First-principles data

| Formula | Space group | Theory | Remark | Energy of mixing from BaAs3 and BaBi3 in the C2/m structure [meV/atom] |
|---|---|---|---|---|
| Ba2Bi5As | Cm | GAM | doubtful: it includes the strain energy of another functional's geometry | 38.81 |